DFT results

harmonic transition-state theory on optB88-vdW//rev-vdW-DF2 gives the elementary step Co(CO)3(NO)* + * → Co(CO)2(NO)* + CO* on Co(0001) (remark: the same calculation in rev-vdW-DF2 missed its lab check on barriers; a ligand is bound by another atom than usual; the barrier may be far too high, as the top wasn't joined to the reactant; it probably has a faster way to split; no saddle, as the path falls straight to the products) a log10 of the forward rate coefficient in s⁻¹ at 200 °C of 9.6, a log10 of the forward rate coefficient in s⁻¹ at 300 °C of 10.1, a log10 of the forward rate coefficient in s⁻¹ at 400 °C of 10.5 and a log10 of the reverse rate constant in s⁻¹ at 300 °C, per site at unit coverages of 7.5.

harmonic transition-state theory on RPBE//rev-vdW-DF2 predicts that the NiSi(010) surface step NiF2(ad) → NiF(ad) + F(ad) (Ni/Si-terminated, cell edges b < a < c) has a log10 of the forward rate coefficient in s⁻¹ at 200 °C of 11.9, a log10 of the forward rate coefficient in s⁻¹ at 300 °C of 12.0, a log10 of the forward rate coefficient in s⁻¹ at 400 °C of 12.1 and a log10 of the reverse rate constant in s⁻¹ at 300 °C, per site at unit coverages of -1.1.

harmonic transition-state theory on optB88-vdW//rev-vdW-DF2 predicts that the elementary step CHCHCCHCHCHCC* + * → CHCCHCHCHCC* + CH* on Rh(100) (remark: the same calculation in rev-vdW-DF2 missed its lab check on barriers) has a log10 of the forward rate coefficient in s⁻¹ at 200 °C of 0.6, a log10 of the forward rate coefficient in s⁻¹ at 300 °C of 2.9, a log10 of the forward rate coefficient in s⁻¹ at 400 °C of 4.5 and a log10 of the reverse rate constant in s⁻¹ at 300 °C, per site at unit coverages of -2.0.

harmonic transition-state theory on RPBE//rev-vdW-DF2 predicts that Si2H6* → 2 SiH3* over Si-terminated Mo3Si(110) bearing 3.7 PF3 per nm² (surface cell area 1.35 nm²) (remark: the layer rearranges into a higher form than its reference, and a lower one may exist; the saddle is mainly another motion than the bond's breaking; the reactant is unbound in this method, so this means little) has a log10 of the forward rate coefficient in s⁻¹ at 200 °C of 9.4, a log10 of the forward rate coefficient in s⁻¹ at 300 °C of 9.9 and a log10 of the forward rate coefficient in s⁻¹ at 400 °C of 10.2.

harmonic transition-state theory on RPBE//rev-vdW-DF2 gives H abstraction from adsorbed Mo((CH3)3CN)2(N(CH3)2)2, giving Mo((CH3)3CN)2(CH3NCH2)(N(CH3)2)* and H*, on Mo(110) at a CO precoverage of 9.1 nm⁻² (surface cell area 1.75 nm²) (remark: may be too fast, as any rise to the separated fragments isn't counted; the reactant is unbound in this method, so this means little) a log10 of the forward rate coefficient in s⁻¹ at 200 °C of 10.9, a log10 of the forward rate coefficient in s⁻¹ at 300 °C of 11.4 and a log10 of the forward rate coefficient in s⁻¹ at 400 °C of 11.7.

harmonic transition-state theory on r2SCAN+rVV10//rev-vdW-DF2 predicts that the reaction Ir(C2H4)(Cp)* → Ir(Cp)* + C2H4* on Ir(111) (remark: the same calculation in rev-vdW-DF2 missed its lab check on barriers; an adsorbate's ring lies on the surface, and has nearly left its metal; the barrier may be far too high, as the path may not begin at the reactant's lowest pose) has a log10 of the forward rate coefficient in s⁻¹ at 200 °C of 2.6, a log10 of the forward rate coefficient in s⁻¹ at 300 °C of 4.6 and a log10 of the forward rate coefficient in s⁻¹ at 400 °C of 6.0.

harmonic transition-state theory on rev-vdW-DF2 gives the reaction HCOOH* → HCO* + OH* on Ru(0001) precovered with 3.1 Me-amd per nm² (1.59 nm² cell, Me-amd: N,N'-dimethylacetamidinate) (remark: this method missed its lab check on clean surfaces' barriers) a log10 of the forward rate coefficient in s⁻¹ at 200 °C of 6.6, a log10 of the forward rate coefficient in s⁻¹ at 300 °C of 7.4 and a log10 of the forward rate coefficient in s⁻¹ at 400 °C of 8.0.

harmonic transition-state theory on rev-vdW-DF2 gives the reaction CHCHCHCHCHC* → CHCCHCHCHC* + H* on Al/Ru-terminated RuAl(110) (remark: this method missed its lab check on barriers) a log10 of the forward rate coefficient in s⁻¹ at 200 °C of 8.5, a log10 of the forward rate coefficient in s⁻¹ at 300 °C of 9.4, a log10 of the forward rate coefficient in s⁻¹ at 400 °C of 10.1 and a log10 of the reverse rate constant in s⁻¹ at 300 °C, per site at unit coverages of 2.9.